Crystal & Space group & Theory & Result \\
\hline
copper zinc aluminum sulfide (CuZn$_{2}$AlS$_{4}$) & I$\bar{4}$2m & r²SCAN & C$_{11}$ 112 GPa; C$_{12}$ 66.5 GPa; C$_{13}$ 68.6 GPa; C$_{33}$ 115 GPa; C$_{44}$ 51.3 GPa; C$_{66}$ 51.1 GPa \\
Mg-Mo-Rh compound Mg$_{4}$MoRh$_{5}$ & P4/mmm & r²SCAN & C$_{11}$ 213 GPa; C$_{12}$ 97.4 GPa; C$_{13}$ 127 GPa; C$_{33}$ 189 GPa; C$_{44}$ 97.3 GPa; C$_{66}$ 88.4 GPa \\
marinite Li$_{2}$Co(SO$_{4}$)$_{2}$ & - & r²SCAN+U & C$_{11}$ 111 GPa; C$_{12}$ 44.9 GPa; C$_{13}$ 32.4 GPa; C$_{22}$ 93.6 GPa; C$_{23}$ 30.8 GPa; C$_{33}$ 79.1 GPa \\
Nb-W compound NbW$_{5}$ & Cmmm & r²SCAN & C$_{11}$ 473 GPa; C$_{12}$ 186 GPa; C$_{13}$ 224 GPa; C$_{22}$ 507 GPa; C$_{23}$ 186 GPa; C$_{33}$ 473 GPa \\
Hf3Ti2Al4 & C2/m & r²SCAN & C$_{11}$ 175 GPa; C$_{12}$ 96.9 GPa; C$_{13}$ 64.1 GPa; C$_{22}$ 203 GPa; C$_{23}$ 67.7 GPa; C$_{33}$ 228 GPa \\
Ba3AuIn & Fmmm & r²SCAN & C$_{11}$ 52.3 GPa; C$_{12}$ 13.2 GPa; C$_{13}$ 14.1 GPa; C$_{22}$ 40.4 GPa; C$_{23}$ 22.7 GPa; C$_{33}$ 34.4 GPa \\
Zr-Ir-Pd compound Zr$_{4}$Ir$_{3}$Pd & Pm & r²SCAN & C$_{46}$ -1.2 GPa \\
Sr-Ca-Mg compound SrCa$_{3}$Mg & Pm$\bar{3}$m & r²SCAN & C$_{11}$ 21.1 GPa; C$_{12}$ 16.2 GPa; C$_{44}$ 10.4 GPa \\
Sc5NbZn4 & P4/mmm & r²SCAN & C$_{11}$ 134 GPa; C$_{12}$ 54.1 GPa; C$_{13}$ 72.6 GPa; C$_{33}$ 116 GPa; C$_{44}$ 77.1 GPa; C$_{66}$ 59.6 GPa \\
Sr-Pt compound Sr$_{2}$Pt & Fm$\bar{3}$m & r²SCAN & C$_{11}$ 85.5 GPa; C$_{12}$ 13.9 GPa; C$_{44}$ 7.2 GPa \\
Sr4Ir2Ga3 & C2/m & r²SCAN & C$_{44}$ 30.0 GPa; C$_{55}$ 23.1 GPa; C$_{66}$ 31.3 GPa; C$_{15}$ -2.1 GPa; C$_{25}$ -6.8 GPa; C$_{35}$ 8.5 GPa \\
yttrium scandium chromium oxide (YScCr$_{2}$O$_{6}$) & R3 & r²SCAN+U & C$_{15}$ -4.4 GPa \\
C$_{28}$H$_{34}$N$_{4}$O$_{2}$ & P$\bar{1}$ & r²SCAN+rVV10 & C$_{45}$ 0.6 GPa; C$_{46}$ 1.8 GPa; C$_{56}$ 0.4 GPa \\
Ag-Zn-Al compound Ag$_{4}$ZnAl$_{2}$ & R$\bar{3}$m & r²SCAN & C$_{11}$ 148 GPa; C$_{12}$ 81.4 GPa; C$_{13}$ 60.8 GPa; C$_{33}$ 137 GPa; C$_{44}$ 16.4 GPa; C$_{14}$ -16.6 GPa \\
C8H12HgN2S2 & C2/c & r²SCAN+rVV10 & C$_{46}$ 4.2 GPa \\
lithium calcium hafnium fluoride (Li$_{2}$CaHfF$_{8}$) & I$\bar{4}$ & r²SCAN & C$_{11}$ 128 GPa; C$_{12}$ 53.0 GPa; C$_{13}$ 59.3 GPa; C$_{33}$ 152 GPa; C$_{44}$ 37.4 GPa; C$_{66}$ 21.8 GPa \\
VO$_{2}$ (vanadium dioxide) & P$\bar{1}$ & r²SCAN+U & C$_{24}$ 18.7 GPa; C$_{25}$ -17.1 GPa; C$_{26}$ 7.4 GPa; C$_{34}$ 18.8 GPa; C$_{35}$ -6.8 GPa; C$_{36}$ 1.0 GPa \\
triclinic C12H12AgN3O5 & P-1 & r²SCAN+rVV10 & C$_{44}$ 5.4 GPa; C$_{55}$ 14.0 GPa; C$_{66}$ 10.5 GPa; C$_{14}$ -1.5 GPa; C$_{15}$ 3.5 GPa; C$_{16}$ -4.8 GPa \\
BaSiTe$_{3}$ & P$\bar{1}$ & r²SCAN+rVV10 & C$_{45}$ -1.1 GPa; C$_{46}$ -3.7 GPa; C$_{56}$ 1.2 GPa \\
Ni-Ga-Sn compound Ni$_{12}$GaSn$_{3}$ & P4/mmm & r²SCAN & C$_{11}$ 275 GPa; C$_{12}$ 139 GPa; C$_{13}$ 152 GPa; C$_{33}$ 263 GPa; C$_{44}$ 113 GPa; C$_{66}$ 110 GPa \\
C13H12O2 & P-1 & r²SCAN+rVV10 & C$_{24}$ 0.2 GPa; C$_{25}$ -0.8 GPa; C$_{26}$ -1.3 GPa; C$_{34}$ 1.2 GPa; C$_{35}$ 5.3 GPa; C$_{36}$ 0.2 GPa \\
Dy2S3 & Pnma & r²SCAN & C$_{44}$ 43.0 GPa; C$_{55}$ 45.6 GPa; C$_{66}$ 48.9 GPa \\
barium copper chromium fluoride (Ba$_{2}$Cu$_{2}$CrF$_{12}$) & P$\bar{1}$ & r²SCAN+U & C$_{24}$ 1.2 GPa; C$_{25}$ 0.5 GPa; C$_{26}$ -3.6 GPa; C$_{34}$ -3.0 GPa; C$_{35}$ -2.5 GPa; C$_{36}$ -3.4 GPa \\
Ti-Cu compound TiCu$_{2}$ & Cmcm & r²SCAN & C$_{11}$ 239 GPa; C$_{12}$ 128 GPa; C$_{13}$ 81.8 GPa; C$_{22}$ 258 GPa; C$_{23}$ 88.4 GPa; C$_{33}$ 268 GPa \\
platinum tin sulfide (Pt$_{2}$SnS$_{6}$) & C2/m & r²SCAN+rVV10 & C$_{11}$ 35.8 GPa; C$_{12}$ 17.0 GPa; C$_{13}$ 19.9 GPa; C$_{22}$ 175 GPa; C$_{23}$ 44.3 GPa; C$_{33}$ 157 GPa \\
CoRhAsO6 & P-31c & r²SCAN+U & C$_{11}$ 362 GPa; C$_{12}$ 146 GPa; C$_{13}$ 90.0 GPa; C$_{33}$ 177 GPa; C$_{44}$ 70.2 GPa; C$_{15}$ -7.5 GPa \\
BaWO$_{4}$ (barium tungstate) & P2$_{1}$/m & r²SCAN & C$_{44}$ 37.3 GPa; C$_{55}$ 38.5 GPa; C$_{66}$ 87.9 GPa; C$_{15}$ -5.8 GPa; C$_{25}$ 7.8 GPa; C$_{35}$ -0.7 GPa \\
zirconium nickel tin antimonide (Zr$_{10}$NiSnSb$_{4}$) & I422 & r²SCAN & C$_{11}$ 228 GPa; C$_{12}$ 95.2 GPa; C$_{13}$ 63.7 GPa; C$_{33}$ 182 GPa; C$_{44}$ 40.3 GPa; C$_{66}$ 79.1 GPa \\
CuZnF4 & C2/c & r²SCAN & C$_{46}$ -5.3 GPa \\
cobalt vanadium sulfide (Co$_{2}$VS$_{3}$) & P2$_{1}$/m & r²SCAN+rVV10 & C$_{46}$ 23.2 GPa \\
La2MgIr2 & Immm & r²SCAN & C$_{44}$ 13.2 GPa; C$_{55}$ 16.6 GPa; C$_{66}$ 7.1 GPa \\
magnesium palladium fluoride (MgPd$_{2}$F$_{8}$) & C2/m & r²SCAN & C$_{46}$ 3.0 GPa \\